Calculations on Pd2AuSnSb (P3m1) with optB88-vdW yield a density of electronic states g(E) within roughly 0.4 eV on either side of the Fermi level of 0.408 states/eV per atom. With r2SCAN, we obtain for Fe4NiAl5 (P4/mmm) (remark: doubtful: it relaxed to a cell whose proportions differ from the given one's by over 8%) a ΔH_f of -0.25 eV atom⁻¹.